Task: estimate the r2SCAN+rVV10 result for a (100)-oriented Sn<sub>2</sub>Pb<sub>2</sub>AuCs<sub>3</sub> surface in #59 (another cut).
Answer: E<sub>surf</sub> 0.31 J/m²

Q: What does r2SCAN give for a (31-1)-oriented Cr<sub>2</sub>Y<sub>2</sub>C<sub>3</sub> surface in #12?
A: The E<sub>surf</sub> is 1.35 J/m².

Q: What does r2SCAN give for a (021)-oriented MoNa<sub>3</sub>N<sub>3</sub> surface in #12?
A: The E<sub>surf</sub> is 0.59 J/m².

Q: What does r2SCAN give for a (11-21)-oriented AgRb<sub>3</sub>O surface in #194?
A: The E<sub>surf</sub> is 0.19 J/m².

Q: What does r2SCAN give for a (001)-oriented CuNiFe<sub>2</sub> surface in #123?
A: The E<sub>surf</sub> is 2.34 J/m².

Q: What does r2SCAN+rVV10 give for a (013)-oriented FeMnTiK<sub>3</sub>As<sub>4</sub> surface in #39?
A: The E<sub>surf</sub> is 0.50 J/m².

Task: estimate the r2SCAN result for a (102)-oriented CoMnLaSi<sub>2</sub> surface in #129.
Answer: E<sub>surf</sub> 1.44 J/m²

Task: estimate the r2SCAN result for a (111)-oriented cubic strontium dichloride surface.
Answer: E<sub>surf</sub> 0.23 J/m²

Task: estimate the r2SCAN result for a (21-1)-oriented Bi<sub>2</sub>Ba<sub>4</sub>O<sub>9</sub> surface in #14.
Answer: E<sub>surf</sub> 0.78 J/m²

Q: What does r2SCAN give for a (21-31)-oriented NiMn<sub>3</sub>Sc<sub>2</sub> surface in #166?
A: The E<sub>surf</sub> is 1.74 J/m².

Q: What does r2SCAN give for a (114)-oriented GaPtIr<sub>2</sub>Mn<sub>4</sub> surface in #44?
A: The E<sub>surf</sub> is 1.63 J/m².

Task: estimate the r2SCAN+rVV10 result for a (001)-oriented Sn<sub>2</sub>ScSbS<sub>6</sub> surface in #2.
Answer: E<sub>surf</sub> 0.14 J/m²